First-principles data

When the (010) face of Rh2CuAl8 (space group C2/m) (13.6 Å slab) is calculated with DFT (PBEsol), the specific surface energy is 1.24 J/m^2.
When the (110) face of MnP-type nickel monogermanide (8.7 Å slab) is calculated with DFT (PBEsol), the specific surface energy is 1.81 J/m^2.
When the (001) face of Y3PSb2 (space group I4/mmm) (8.9 Å slab) is calculated with r2SCAN+SOC (remark: doubtful: it includes the strain energy of another functional's geometry), the specific surface energy is 0.47 J/m^2.
We ran optB88-vdW on the (11-20) face of Mg2Cd3S4Te (space group R3m) (8.3 Å slab) (remark: doubtful: it includes the strain energy of another functional's geometry) and found that its specific surface energy is 0.55 J/m^2.